First-principles data

Bi2CsBr7 (P-1) | r2SCAN+rVV10 | calculated widest gap near the Fermi level 3.390 eV | calculated gap between filled and empty levels 3.390 eV
MgLaSn (P4/nmm) | optB88-vdW | formation energy -0.58 eV per atom
FeMn4Ta5(110) slab (P4/mmm), 4.3 Å film | r2SCAN (remark: doubtful) | work function 4.52 eV
AgAuSr(11-20) slab (P-6m2), 7.1 Å film | rMS-RPBEl | density of states within about 0.2 eV of the Fermi level 0.319 states/eV per atom